First-principles data

We ran DFT-r2SCAN on Ga substituting for Hf near the a-HfO$_{2}$/a-InGa$_{3}$Zn$_{2}$O$_{8}$ interface (6.1 Å into the amorphous HfO2 from interface 1, at a site bonded to 7 O) (remark: one site in one model; a metastable level in HSE06; the glass itself may hold the carrier; the same calculation in HSE06 missed its lab check) and found that its 0/-1 trap level above the valence band edge of amorphous InGa$_{3}$Zn$_{2}$O$_{8}$ is 0.56 eV.
We ran TASK on N substituting for O near the a-Al$_{2}$O$_{3}$/a-InGa$_{3}$Zn$_{2}$O$_{8}$ interface (6.3 Å into the amorphous InGa3Zn2O8 from interface 1, at a site bonded to 1 Ga + 2 In + 1 Zn) (remark: one site in one model; includes a wider rearrangement of the stack; not converged with the cell's size; an unsure charge correction; the same calculation in HSE06 missed its lab check) and found that its +5/+3 trap level above the valence band edge of amorphous InGa$_{3}$Zn$_{2}$O$_{8}$ is 1.35 eV and its +3/-1 trap level above the valence band edge of amorphous InGa$_{3}$Zn$_{2}$O$_{8}$ is 1.39 eV.